Be2Sn2P3Sb [C2, no. 5]; r²SCAN; polycrystalline transverse sound velocity 3.289 km/s; Debye characteristic temperature from elastic data 388.3 K
EuNi2Ga [P63/mmc]; r²SCAN; polycrystalline transverse sound velocity 2.092 km/s; Debye characteristic temperature from elastic data 264.6 K
LaRuCrSi2 [I-4m2, no. 119]; PBEsol; polycrystalline transverse sound velocity 3.110 km/s; Debye characteristic temperature from elastic data 399.0 K
Ti2FeIr2CuGa2 [I-4, no. 82]; PET-OMat-S (machine-learned potential); polycrystalline transverse sound velocity 2.518 km/s; Debye characteristic temperature from elastic data 350.0 K
MnPt3Ni12 [P4/mmm, no. 123]; PBEsol; polycrystalline transverse sound velocity 2.883 km/s; Debye characteristic temperature from elastic data 425.4 K
ZnGd3O [R-3m]; r²SCAN; polycrystalline transverse sound velocity 2.355 km/s; Debye characteristic temperature from elastic data 279.2 K
FeMg6Ge2 [P-62m, no. 189]; PBEsol; polycrystalline transverse sound velocity 2.997 km/s; Debye characteristic temperature from elastic data 376.3 K
GaSiP [R3m, no. 160]; r²SCAN; polycrystalline transverse sound velocity 4.158 km/s; Debye characteristic temperature from elastic data 502.9 K